Simulation summary

W(110), with half a layer of O in threefold hollows (2×1), O atom (in CO; bonded to C) of reacted Mo(CO)6 (split into C5MoO5 (on O) and CO (on W)), coverage 0.88 per nm² by RPBE ΔSCF on r²SCAN+rVV10 geometries (remark: its lab check passed, but had no case like this; other products may be lower) => O 1s core-level binding energy (CLBE, Fermi-level reference, aligned to one measured peak) 531.13 eV
hydroxylated monoclinic HfO2(-111) surface (2.3 terminal OH/nm², 2.3 bridging OH/nm²), surface O atom (bonded to H and Hf, and to Ge of the adsorbate; 0.2 Å above the adsorbate-free surface's top heavy atom) beside intact adsorbed GeCl4, adsorbed at an areal density of 0.76/nm² by r²SCAN ΔSCF on r²SCAN+rVV10 geometries (remark: its lab check passed, but had no case like this; at best metastable, as a reacted form is lower) => O 1s BE (vs. E_vac of the adsorbate-free surface, one-point calibration to experiment) 537.31 eV, O 1s binding energy shift relative to the substrate peak 2.10 eV, initial-state contribution to the O 1s core-level shift relative to the substrate peak 1.11 eV, final-state (screening) contribution to the O 1s binding energy shift from the substrate line 0.99 eV
bare a-Al2O3, surface O atom (bonded to 2 Al, and to Zn of the adsorbate; 0.1 Å above the adsorbate-free surface's top heavy atom; one of 2 alike) beside reacted ZnEt2 (split into C2H5Zn (on O) and C2H5 (on Al)), adsorbed at an areal density of 0.90/nm² by HSE06 ΔSCF on r²SCAN+rVV10 geometries (remark: its lab check passed, but had no case like this; one small patch, and a learned potential made the glass; other products may be lower) => O 1s BE (vs. E_vac of the adsorbate-free surface, one-point calibration to experiment) 536.33 eV, O 1s binding energy shift relative to the substrate peak -0.50 eV
La2O3(0001) (hexagonal, hydroxylated, 10.0 OH/nm²), surface O atom (bonded to H and 2 La, and to Al of the adsorbate; donating an H bond to O; 0.2 Å above the adsorbate-free surface's top heavy atom) beside the adsorbed product of the step O-H* + AlEt3 → O-AlEt2* + C2H6, adsorbed at an areal density of 0.83/nm² by HSE06 ΔSCF on r²SCAN+rVV10 geometries (remark: its lab check passed, but had no case like this; one of several forms of this termination; the surface is metastable, as it has a lower form; the product may have lower forms; a little less sure, as it converged slowly) => O 1s BE (vs. E_vac of the adsorbate-free surface, one-point calibration to experiment) 535.02 eV
silanol-terminated SiO2 (α-cristobalite, (101) face) with 4.9 single ≡Si–OH sites per nm², surface O atom (bonded to Si, and to Ta of the adsorbate; 0.3 Å below the adsorbate-free surface's top heavy atom) beside the adsorbed product of the step O-TaCl4* + NH3 → O-TaCl3(NH2)* + HCl (earlier: TaCl5 binds at O-H and loses Cl as HCl), adsorbed at an areal density of 0.61/nm² by HSE06 ΔSCF on r²SCAN+rVV10 geometries (remark: its lab check passed, but had no case like this; the product may have lower forms) => O 1s BE (vs. E_vac of the adsorbate-free surface, one-point calibration to experiment) 537.47 eV, O 1s binding energy shift relative to the substrate peak -0.48 eV
AlN(10-10), with one NH2 on each top Al and one H on each top N, O atom (in C2H3O2, which has no bond to the surface; bonded to C; accepting 3 H bonds from N; one of 2 alike) of reacted acetic acid (split into C2H3O2 (with no bond to the surface) and H (on N)), coverage 1.08 per nm² by HSE06 ΔSCF on r²SCAN+rVV10 geometries (remark: its lab check passed, but had no case like this; other products may be lower) => O 1s BE (vs. E_vac of the adsorbate-free surface, one-point calibration to experiment) 534.85 eV
MgO(111) (hydroxylated, bridging OH: 13.1 nm⁻²), surface O atom (bonded to 3 Mg, and to Ti of the adsorbate; 0.1 Å above the adsorbate-free surface's top heavy atom) beside the adsorbed product of the step O-H* + TiCl4 → O-TiCl3* + HCl, adsorbed at an areal density of 1.09/nm² by HSE06 ΔSCF on r²SCAN+rVV10 geometries (remark: its lab check passed, but had no case like this; the product may have lower forms) => O 1s BE (vs. E_vac of the adsorbate-free surface, one-point calibration to experiment) 532.81 eV, O 1s binding energy shift relative to the substrate peak 0.73 eV
hydroxyl-covered monoclinic ZrO2(-111) with a bridging OH density of 4.5 × 10¹⁴ cm⁻², surface O atom (bonded to H and Zr, and to Zr of the adsorbate; 0.4 Å above the adsorbate-free surface's top heavy atom) beside intact adsorbed ZrCp(NMe2)3, adsorbed at an areal density of 0.75/nm² by r²SCAN ΔSCF on r²SCAN+rVV10 geometries (remark: its lab check passed, but had no case like this; partly dissociated, with a bond stretched by over 18%; a bond of the surface opens) => O 1s BE (vs. E_vac of the adsorbate-free surface, one-point calibration to experiment) 535.91 eV, O 1s binding energy shift relative to the substrate peak 1.25 eV, initial-state contribution to the O 1s core-level shift relative to the substrate peak 0.57 eV, final-state (screening) contribution to the O 1s binding energy shift from the substrate line 0.68 eV
clean β-Ga2O3(010) slab, surface O atom (bonded to 3 Ga; 0.1 Å above the adsorbate-free surface's top heavy atom) beside intact adsorbed acetylacetone (enol), adsorbed at an areal density of 0.73/nm² by r²SCAN ΔSCF on r²SCAN+rVV10 geometries (remark: its lab check passed, but had no case like this; the surface is metastable, as it has a lower form; at best metastable, as a reacted form is lower; a bond of the surface opens) => O 1s BE (vs. E_vac of the adsorbate-free surface, one-point calibration to experiment) 536.40 eV, O 1s binding energy shift relative to the substrate peak 0.06 eV, initial-state contribution to the O 1s core-level shift relative to the substrate peak 0.24 eV, final-state (screening) contribution to the O 1s binding energy shift from the substrate line -0.18 eV
hydroxylated ZnO(10-10) surface of wurtzite with 3.0 terminal OH, 3.0 bridging OH and 3.0 H2O molecules per nm², surface O atom (bonded to H and Zn, and to Hf of the adsorbate; donating an H bond to O; 0.1 Å below the adsorbate-free surface's top heavy atom) beside the adsorbed product of the step O-H* + Hf(NMe2)4 → O-Hf(NMe2)3* + HNMe2, adsorbed at an areal density of 0.75/nm² by PBEsol ΔSCF on r²SCAN+rVV10 geometries (remark: its lab check passed, but had no case like this; the product may have lower forms) => O 1s BE (vs. E_vac of the adsorbate-free surface, one-point calibration to experiment) 535.53 eV, O 1s binding energy shift relative to the substrate peak 0.48 eV
surface-hydroxylated bixbyite-structured In2O3(111) bearing 3.4 bridge-bonded OH per nm², surface O atom (bonded to 3 In, and to Si of the adsorbate; 0.3 Å below the adsorbate-free surface's top heavy atom) beside the adsorbed product of the step O-H* + Si2Cl6 → O-Si(SiCl3)Cl2* + HCl (SiCl3 = trichlorosilyl), adsorbed at an areal density of 0.56/nm² by HSE06 ΔSCF on r²SCAN+rVV10 geometries (remark: its lab check passed, but had no case like this; the product may have lower forms) => O 1s BE (vs. E_vac of the adsorbate-free surface, one-point calibration to experiment) 535.16 eV, O 1s binding energy shift relative to the substrate peak 1.34 eV
monoclinic HfO2(010) between TiN(001) electrodes with 3.7 more O per nm², O atom (bonded to 2 Hf at 1.97 to 2.12 Å and 1 La at 2.25 Å; bonded to the added La; 4.4 Å into the monoclinic HfO2(010) from the electrode's outer plane) at La on Hf's site (2.8 Å into the monoclinic HfO2(010) from the electrode's outer plane) in a stack by r²SCAN ΔSCF (remark: atoms' shifts narrowly missed their lab check; one small model of the interface; the oxide's binding energies are probably too high) => O 1s XPS peak position in binding energy (EF = 0, calibrated to one measured peak) 530.07 eV
bare Pt(111) surface, O atom (bonded to H and C; donating an H bond to O) of intact adsorbed hexafluoroacetylacetone (enol), adsorbed at an areal density of 0.94/nm² by RPBE ΔSCF on r²SCAN+rVV10 geometries (remark: its lab check passed, but had no case like this) => O 1s core-level binding energy (CLBE, Fermi-level reference, aligned to one measured peak) 531.99 eV
amorphous Si2N2O terminated with 1.7 NH2, 3.4 OH and 3.4 NH per nm², surface O atom (bonded to Si, and to Hf of the adsorbate; accepting an H bond from N; 0.3 Å below the adsorbate-free surface's top heavy atom) beside intact adsorbed HfI4, adsorbed at an areal density of 0.85/nm² by HSE06 ΔSCF on r²SCAN+rVV10 geometries (remark: its lab check passed, but had no case like this; one small patch, and a learned potential made the glass; the surface is metastable, as it has a lower form; a bond of the surface opens) => O 1s BE (vs. E_vac of the adsorbate-free surface, one-point calibration to experiment) 535.31 eV, O 1s binding energy shift relative to the substrate peak -1.00 eV
amorphous InGaZnO4 with 6.9 OH per nm², O atom (in Cl2HHfO; bonded to H and Hf, and to Ga of the surface; donating an H bond to O) of the adsorbed product of the step O-HfCl3* + H2O → O-HfCl2(OH)* + HCl (earlier: HfCl4 binds at O-H and loses Cl as HCl), coverage 0.86 per nm² by HSE06 ΔSCF on r²SCAN+rVV10 geometries (remark: its lab check passed, but had no case like this; one small patch, and a learned potential made the glass; the surface is metastable, as it has a lower form; the product may have lower forms) => O 1s BE (vs. E_vac of the adsorbate-free surface, one-point calibration to experiment) 535.86 eV, O 1s binding energy shift relative to the substrate peak 1.33 eV